Computed values

Nb3MoCN2(100) surface in Immm, 10.9 Å thick by vdW-DF3-opt2 -> DOS within ~0.2 eV of EF 0.435 states/eV per atom
W6Ag in R-3, (10-10) surface, 10.3 Å film by r2SCAN+SOC -> DOS within ~0.2 eV of EF 0.648 states/eV per atom
sodium ozonide(010) surface in Imm2, 16.2 Å thick by DFT-PBEsol -> DOS within ~0.2 eV of EF 0.365 states/eV per atom
Zr2Sn(001) surface in Pnma, 13.7 Å thick by DFT-PBEsol -> DOS within ~0.2 eV of EF 0.971 states/eV per atom
Ga3NAsSb(100) surface in Imm2, 7.5 Å thick by DFT-r2SCAN -> DOS within ~0.2 eV of EF 0.128 states/eV per atom
MnRh3Ga2 in P-3m1, (11-20) surface, 8.5 Å film by DFT-PBEsol -> DOS within ~0.2 eV of EF 0.645 states/eV per atom, spin polarization around the Fermi energy 16.15 %, maximum local spin moment 3.870 μ_B
RhAu4 in I4/m, (101) surface, 10.2 Å film by DFT-PBEsol (remark: doubtful) -> DOS within ~0.2 eV of EF 0.848 states/eV per atom
VHfTaC3(100) surface in I4mm, 6.3 Å thick by DFT-HSE06 -> DOS within ~0.2 eV of EF 0.393 states/eV per atom
SrMg2Zn2In2 in R-3m, (11-20) surface, 6.9 Å film by r2SCAN+D3(BJ)+SOC (remark: doubtful) -> DOS within ~0.2 eV of EF 0.374 states/eV per atom
Y2CuAs2 in P6_3/mmc by LDA (VWN) (remark: doubtful) -> DOS within ~0.2 eV of EF 0.356 states/eV per atom
Co3Ga2Al(110) surface in P4/mmm, 4.0 Å thick by DFT-HSE06 -> DOS within ~0.2 eV of EF 0.207 states/eV per atom, spin polarization around the Fermi energy 35.75 %, maximum local spin moment 1.770 μ_B
Hf2AsP in R-3m by OFR2 -> DOS within ~0.2 eV of EF 0.397 states/eV per atom, Fermi-surface average of vF 5.710 10⁵ m/s